Calculated properties

formula & symmetry & case & method & shortest In-As distance (among the unstrained crystal's neighbours, at the highest stress) [Å] & longest In-As distance (among the unstrained crystal's neighbours, at the highest stress) [Å] \\
\hline
As1 In1 & No. 216 & under (001)[110] shear, all other stress components relaxed & DFT-r2SCAN & 2.58 & 2.87 \\